First-principles data

Crystal	Case	Functional	Remark	Intrinsic coercive field from the path's steepest slope (forward) [MV/cm]	Intrinsic coercive field from the path's steepest slope (backward) [MV/cm]
wurtzite ZnS with Mg on 16.7% of the cation sites	stress-free, one quasi-random Zn40Mg8S48 cell, uniform polarization reversal through the layered hexagonal structure	DFT (PBEsol)	the same calculation in r2SCAN+rVV10 missed its lab check; real films switch at far lower fields	34.6	34.6